Simulation summary

Compound; Case; Method; Remark; Thermodynamic charge-state transition energy (+2/+1) from the valence band top of Si₀.₇₅Ge₀.₂₅ [eV]
Au on Si's site near the interface of pseudomorphic Si0.75Ge0.25 on Si(001); 2.0 Å into the Si from interface 1, at a site bonded to 4 Si; HISS; "one site in one model; one charge is only metastable"; -0.33